{"compound": "AgW6", "space_group": "R-3", "system": "(10-11) facet, 7.8 Å film", "method": "r2SCAN", "electronic density of states near the Fermi level (within about 0.2 eV) [states/eV per atom]": 0.819}
{"compound": "Ca2MgIn6", "system": "(10-10) film, about 11 Å thick (on the ordered crystal's own axes)", "method": "optB88-vdW", "electronic density of states near the Fermi level (within about 0.2 eV) [states/eV per atom]": 0.399}
{"compound": "V4Pd", "space_group": "Fmmm", "system": "(010) surface, 4.2 Å film", "method": "PBEsol", "electronic density of states near the Fermi level (within about 0.2 eV) [states/eV per atom]": 1.185}
{"compound": "Ru2Si", "space_group": "C2/m", "system": "(100) surface, 19.4 Å film", "method": "HSE06", "electronic density of states near the Fermi level (within about 0.2 eV) [states/eV per atom]": 0.473}
{"compound": "CuTiZr", "space_group": "P4/nmm", "method": "PBEsol", "electronic density of states near the Fermi level (within about 0.2 eV) [states/eV per atom]": 0.675, "GH [GPa]": 45.99, "VRH Young's modulus [GPa]": 122.9, "elastic constant C11 [GPa]": 181.6, "elastic constant C12 [GPa]": 74.43, "elastic constant C13 [GPa]": 112.6}
{"compound": "CaO4", "space_group": "P2/m", "system": "(110) facet, 9.1 Å film", "method": "vdW-DF3-opt2", "remark": "doubtful: the average over energy may be far from the value at the Fermi level itself, and can even change the other way", "electronic density of states near the Fermi level (within about 0.2 eV) [states/eV per atom]": 1.235}
{"compound": "Zr4CoNi", "space_group": "I422", "system": "(100) surface, 9.5 Å film", "method": "HSE06", "electronic density of states near the Fermi level (within about 0.2 eV) [states/eV per atom]": 0.654}
{"compound": "AlFe2", "space_group": "I4/mmm", "system": "(110) facet, 10.1 Å film", "method": "PBEsol", "electronic density of states near the Fermi level (within about 0.2 eV) [states/eV per atom]": 0.943, "spin polarization near the Fermi level [%]": -2.01, "max. atomic spin moment ms [μ_B]": 2.081}
{"compound": "C2Hf2NTa", "space_group": "P3m1", "system": "(11-20) facet, 8.0 Å film", "method": "HSE06", "electronic density of states near the Fermi level (within about 0.2 eV) [states/eV per atom]": 0.276}
{"compound": "Ti3Al", "space_group": "Pmmn", "system": "(001) surface, 10.1 Å film", "method": "PBEsol", "electronic density of states near the Fermi level (within about 0.2 eV) [states/eV per atom]": 1.211}
{"compound": "BiLaY", "space_group": "I4/mmm", "method": "vdW-DF-cx", "electronic density of states near the Fermi level (within about 0.2 eV) [states/eV per atom]": 1.058}
{"compound": "Ge2La2Pd", "space_group": "C2/m", "system": "(010) facet, 6.6 Å film", "method": "vdW-DF3-opt1", "electronic density of states near the Fermi level (within about 0.2 eV) [states/eV per atom]": 0.807}
{"compound": "Ba6N2P", "space_group": "C2/m", "method": "PBEsol", "remark": "doubtful: it relaxed to a cell whose proportions differ from the given one's by over 8%", "electronic density of states near the Fermi level (within about 0.2 eV) [states/eV per atom]": 0.673}
{"compound": "BaRh2Ge2", "space_group": "I4/mmm", "system": "(101) surface, 11.8 Å film", "method": "LDA", "electronic density of states near the Fermi level (within about 0.2 eV) [states/eV per atom]": 0.624}
{"compound": "Y3IrPd2Al3", "space_group": "P-62m", "method": "HSE06", "electronic density of states near the Fermi level (within about 0.2 eV) [states/eV per atom]": 0.504}
{"compound": "NiPtZn3", "space_group": "C2/c", "method": "HSE06", "electronic density of states near the Fermi level (within about 0.2 eV) [states/eV per atom]": 0.232}